Computed values

H_i in amorphous InGaZnO4 with a low mass density of 5.24 g/cm³, mean of the values at the individual sites / r²SCAN (remark: a learned potential made the glass; not checked against measurements; the RPA puts such levels lower in energy; some of its traps are shallow in r2SCAN, and may ionise in a larger cell) / charge-state transition level (−/+) under the CBM: -0.62 eV / +1/-1 defect level depth below the conduction band edge (positive = below E_C), after any hop to a lower-energy site in each charge state: -0.62 eV